Calculated properties

Within PBEsol on r2SCAN geometries, Cr hopping between interstitial positions in ZrSi2 (zirconium disilicide) in No. 63 (axes c < a < b) (remark: not checked against measurements) is found to have a migration barrier within the (010) plane of 3.68 eV, an Em (3D), upper bound of 5.82 eV and a dissolution energy of Cr at the rate-limiting saddle point (reference: bulk chromium) of 4.12 eV.
A Ti-on-Al substitution in NbAl3 (niobium trialuminide) in No. 139 (the lowest of the inequivalent sites, rich limits set by the pure elements or spontaneous vacancies, ignoring other compounds) was studied in RPBE on r2SCAN geometries (remark: not checked against measurements), where its dissolution energy of Ti from bulk Ti (Nb-rich) equals -0.06 eV and its dissolution energy of Ti from bulk Ti (Al-rich) equals 0.49 eV.
Within ωB97X-D3(BJ), the reactant complex of the gas-phase oxidative addition Rh(EtCp) + H2S → RhH(EtCp)(SH) (triplet) is found to have an entropy change from the isolated reactants at 298 K and 1 bar of -141.2 J/(mol K), a Hirshfeld fragment charge (first reactant) of -0.13 e and a total spin population on the atoms of the first reactant of 1.92.
Within G0W0@ωB97X-D3(BJ)//ωB97X-D3(BJ), gaseous GeF2(NH2) (name: amidodifluorogermanium) (remark: not checked against measurements) is found to have an ionisation energy of occupied level 1, counted from the highest, degenerate levels grouped of 9.8 eV, an ionisation energy of occupied level 2, counted from the highest, degenerate levels grouped of 11.3 eV, an ionisation energy of occupied level 3, counted from the highest, degenerate levels grouped of 12.2 eV, an ionisation energy of occupied level 4, counted from the highest, degenerate levels grouped of 14.4 eV, an ionisation energy of occupied level 5, counted from the highest, degenerate levels grouped of 14.6 eV and an ionisation energy of occupied level 6, counted from the highest, degenerate levels grouped of 14.9 eV.